First-principles data

## P vacancy near the interface of Al2O3 on InP(001) with In surface termination, 1.9 Å into the InP from interface 2, the lower cation-terminated (001) face of InP against Al2O3, at a site bonded to 4 In
DFT (r2SCAN) results
remark: one site in one model; a metastable level in HSE06; the defect moves or rebonds away from this site; includes a wider rearrangement of the stack; the same calculation in HSE06 missed its lab check
transition level above valence band of InP (+3/+2): 0.83 eV
transition level above valence band of InP (+2/+1): 0.61 eV